At the r2SCAN level, CsKCu2C4 (P4/mmm) (+0.5% biaxial strain in the (001) plane) shows a mean atomic volume of 26.1 Å^3/atom.
According to CHGNet 0.3.0 (machine-learned potential), PdPt3In4 (Im-3m) (+1.5% uniaxial strain along [110]) has a mean atomic volume of 18.1 Å^3/atom.
According to PBEsol, Li2CdGeS4 (I-42m) has a lowest optical phonon frequency at Γ (imaginary shown as negative) of 77.20 cm⁻¹.
According to PET-OMat-S (machine-learned potential), Ag5Al2 (I4/mmm) (at 2.5 GPa) has a mean atomic volume of 16.6 Å^3/atom.
At the MACE-MPA-0 (machine-learned potential) level, Pb4HgS4Te (I4/m) shows a bulk modulus B of 15 GPa.
According to SG4, In4Ga2P3As3 (P-4m2) (remark: without LO-TO splitting) has a highest-frequency Γ mode without LO–TO splitting of 333 cm⁻¹.
At the r2SCAN level, FeAu (Pm-3m) (remark: not the ground state) shows a net spin moment of 1.61 μB/atom.
At the SCAN+rVV10 level, C34H16 (P2_1/c) (-0.75% biaxial strain in the (001) plane) shows a harmonic mean of the directional hole effective masses of 2.832 m_e.
According to PBEsol, Zr2V2C3N (R-3m) has a ΔH_f of -0.77 eV per atom.
According to GW (G₀W₀@PBE), galena (PbS) (Fm-3m) (-0.5% biaxial strain in the (110) plane) has a computed E_gap of 0.70 eV. In experiments on unstrained PbS (Fm-3m), the band gap is 0.4 eV (298 K).
According to PBEsol, Pd2AuCuSn4 (P-3m1) (remark: without LO-TO splitting) has a highest-frequency Γ mode without LO–TO splitting of 222 cm⁻¹.
According to HSE06, Ba2CaMgCd2P2As2 (Cm) has a cell parameter a of 17.66 Å, a unit cell dimension b of 4.331 Å, a unit-cell edge length c of 6.873 Å, a mass density of 4.901 g/cc, a nearest-neighbor distance averaged over all atoms of 2.799 Å and an angle between the a and c axes of the conventional cell of 90.73 °.
According to r2SCAN+rVV10, Zr3SnSe2Te6 (P2/m) has a mean atomic volume of 30.6 Å^3/atom.
At the r2SCAN level, Y3SiN (Cmcm) (+1% biaxial strain in the (001) plane) shows a mean atomic volume of 21.3 Å^3/atom.
At the rVV10 level, C8H18N2O4 (C2/m) (at 4 GPa) (remark: doubtful) shows a CBM effective mass of 2.03 m_e.
At the PBEsol level, VCrC (P-31m) shows a bulk modulus B of 288 GPa.